AlMn (101) surface (P4/mmm), film 8.5 angstroms in thickness by DFT-HSE06 (remark: doubtful: it includes the strain energy of another functional's geometry) -> E<sub>surf</sub> 1.26 J/m²
GaAlSe<sub>3</sub> (Cc) by DFT-HSE06 -> mean interatomic distance between gallium and its 4 nearest neighbouring atoms 2.434 angstrom, mean interatomic distance between aluminum and its 4 nearest neighbouring atoms 2.410 angstrom
Al<sub>2</sub>CoRu (Pmm2), neutral Al vacancy (VAl) (next to 6 Al, 2 Co and 6 Ru), relative to the pure elements, supercell of 24 atoms by DFT-HSE06 (remark: doubtful: it includes the strain energy of another functional's geometry) -> defect formation enthalpy ΔH<sub>f</sub> 5.30 eV
NiZrB<sub>4</sub> (Cmmm), Ni-site Co (CoNi), 1 out of 4 by DFT-r2SCAN -> substitutional energy -0.25 eV
Hf3Ge2 (P4/mbm), Ni substituting for Hf (4-fold site), 1 in 18 by DFT-r2SCAN -> a-axis lattice constant 7.048 angstrom, lattice parameter c 3.717 angstrom, mean distance between the dopant and its 4 nearest neighbours 2.718 angstrom, relative variation of the volume per atom -1.540 %
SnPb<sub>3</sub>Se<sub>4</sub> (010) surface (C2/m), film 10.7 angstroms in thickness by HISS+SOC (remark: doubtful: the gap is so narrow that the bands may be crossed or inverted) -> calculated E<sub>g</sub> 0.05 eV
SrNiCu2 (R3m), neutral C interstitial, 32-atom cell, from the pure elements by DFT-PBEsol -> defect formation enthalpy ΔH<sub>f</sub> 1.70 eV
V<sub>8</sub>SO<sub>15</sub> (Imm2) by DFT-HSE06 -> average DOS within approximately ±0.4 eV of the Fermi level 0.030 states/eV per atom, electron spin polarization in an energy window around E<sub>F</sub> 100 %, largest local magnetic moment (spin contribution) 1.133 μB